Calculated properties

At the r2SCAN level, the (001) surface of CaCo4In6 in I-42m (14.3 Å film) shows a surface energy of 1.3 J/m2.

At the PBEsol level, a NiPd2Pt2Fe4(100) slab in C2/m, no. 12 (d_slab = 5.4 Å) shows a surface energy of 2.2 J/m2.

At the r2SCAN level, a SnLaSe(100) slab in P4/nmm, no. 129 (d_slab = 8.4 Å) shows a surface energy of 0.8 J/m2.

According to HISS, a TlGd2(11-20) slab in P63/mmc, no. 194 (d_slab = 5.4 Å) (remark: doubtful: it includes the strain energy of another functional's geometry) has a surface energy of 0.8 J/m2.